Formula  Symmetry  Functional  Remark  Surface energy γ [J/m2]
Ir4ThCsSi4(001) surface  P4/mmm, No. 123  r2SCAN+rVV10  -  0.5
Hf2AlLiN4(100) surface  Pc, No. 7  r2SCAN  may be polar  1.6